Calculated properties

A 2D slab of GaIn5Se6 (Cm, No. 8) (1L nanosheet) was studied in HSE06@PBE, where its calculated band gap equals 2.36 eV.